r²SCAN+SOC gives an antimony dopant on a germanium site (Sb_Ge) (site 3 of 5) in monoclinic Ge5Si2C (Pm) (1 out of 20) (remark: doubtful: it includes the strain energy of another functional's geometry) a ΔE_sub of 0.32 eV. SOGGA predicts that the (100) surface of Cu2HfS3 (P21/m) (6.0 Å film) (remark: doubtful: it includes the strain energy of another functional's geometry) has a surface energy per unit area of 0.30 J m-2. r²SCAN+SOC predicts that a neutral copper-on-platinum antisite defect (Cu_Pt) (next to 8 Al, 1 Cu and 2 Pt) in triclinic Pt4Cu2Al9 (P-1) (30-atom supercell, referenced to the pure elements) (remark: doubtful: it includes the strain energy of another functional's geometry) has a ΔEf of 2.15 eV. r2SCAN meta-GGA predicts that a neutral vacant antimony site (Va_Sb) (4-fold site) in tetragonal Ca2Rh4InSb3 (P-4m2) (30-atom supercell, referenced to the pure elements) has a ΔEf of 2.55 eV.